Computed values

| Compound | Symmetry | Method | Result |
|---|---|---|---|
| Na2PtH2 | I4/mmm | DFT-r2SCAN | volume 14.2 Å³ per atom |
| CaWO4·2H2O | C2/c | r2SCAN+rVV10 | calculated band gap 5.49 eV |